DFT results

1. HfTa3N6 [P21/m]: r²SCAN, with independent particles k (film, λ = 365 nm) 1.30, film n at 365 nm 3.21